DFT results

DFT (r2SCAN) predicts that cadmium tin oxide (Cd2SnO4) (space group Pbam) has a hole mass (along a) of 1.8 m_e, a hole mass (along c) of 2.3 m_e and a hole mass (along b) of 41 m_e. r²SCAN+rVV10 gives gadolinium cobalt iodide (Gd7CoI12) (space group P1) a hole mass (at 4° from the normal to the bc plane) of 2.5 m_e, a hole mass (at 12° from [011]) of 4.8 m_e and a hole mass (at 11° from [01−1]) of 5.9 m_e. DFT (r2SCAN) gives ErWO4Br (space group P-1) a hole mass (along a) of 0.39 m_e. DFT (r2SCAN) gives Mg2Te3O8 (space group C2/c) a hole mass (along [10−1]) of 0.82 m_e, a hole mass (along b) of 3.4 m_e and a hole mass (at 5° from [101]) of 4.5 m_e. DFT (r2SCAN) gives Cs2Ga2Sb2O7 (space group P-3m1) a hole mass (in the ab plane) of 14 m_e and a hole mass (along c) of 21 m_e. r²SCAN+rVV10 predicts that Na2In2SnSe6 (space group C2/m) has a hole mass (along b) of 0.39 m_e, a hole mass (along a) of 0.85 m_e and a hole mass (normal to the ab plane) of 5.3 m_e. r²SCAN+U+rVV10 predicts that α-CrF4 has a hole mass (along c) of 10 m_e. r²SCAN+rVV10 predicts that Hg3SnTe2F6 (space group C2/m) has a hole mass (along b) of 1.1 m_e, a hole mass (at 31° from the normal to the ab plane) of 1.8 m_e and a hole mass (at 13° from [10−1]) of 2.4 m_e. DFT (r2SCAN) predicts that KSb2O4H2Te2 (space group R-3) has a hole mass (in the ab plane) of 1.3 m_e and a hole mass (along c) of 0.46 m_e. r²SCAN+rVV10 predicts that C16H10CrO6S (space group P21/m) has a hole mass (along b) of 5.1 m_e and a hole mass (at 3° from [101]) of 8.4 m_e. r²SCAN+rVV10 predicts that C25H30Cl2FeN6O8 (space group P1) has a hole mass (along a) of 6.8 m_e. DFT (r2SCAN) gives ordered Rb0.5Na0.5BH4 (space group P3m1) a hole mass (in the ab plane) of 10 m_e and a hole mass (along c) of 29 m_e. r²SCAN+rVV10 predicts that Ag2MnP2S6 (space group C2/c) has a hole mass (at 2° from the normal to the ab plane) of 2.8 m_e, a hole mass (at 2° from a) of 6.6 m_e and a hole mass (along b) of 14 m_e. r²SCAN+rVV10 gives C9H14Br4 (space group P-1) a hole mass (at 19° from the normal to the ab plane) of 4.5 m_e, a hole mass (at 20° from b) of 19 m_e and a hole mass (at 13° from the normal to the bc plane) of 21 m_e. r²SCAN+U+rVV10 predicts that cesium lead manganese bromide (Cs3PbMn2Br9) (space group P-3m1) has a hole mass (in the ab plane) of 1.0 m_e and a hole mass (along c) of 6.8 m_e. DFT (r2SCAN) gives rubidium barium plutonium oxide (RbBa2PuO6) (space group P21/c) a hole mass (along b) of 4.2 m_e, a hole mass (at 4° from a) of 4.6 m_e and a hole mass (at 4° from the normal to the ab plane) of 5.3 m_e.